Calculated properties

Task: estimate the r²SCAN result for a vacancy of O next to interstitial H in cubic Y2O3 in Ia-3 (charge -1) (remark: leaves out electrons in basins with no nucleus).
Answer: net atomic charge from Bader analysis for one Y atom 1.2 Å from the center of the defect 2.05 e, average Bader charge of 2 O atoms 1.8 Å from the defect center -1.47 e, net atomic charge from Bader analysis for one Y atom 2.8 Å from the center of the defect 1.84 e, net atomic charge from Bader analysis for one Y atom 2.9 Å from the center of the defect 2.05 e, net atomic charge from Bader analysis for one Y atom 3.1 Å from the center of the defect 2.19 e and average Bader charge of 2 O atoms 3.2 Å from the defect center -1.45 e